Calculated properties

| Crystal | Space group | Theory | Calculated bandgap energy [eV] |
|---|---|---|---|
| AgCuCdSnSe4 | I-4 | MS2 | 0.00 |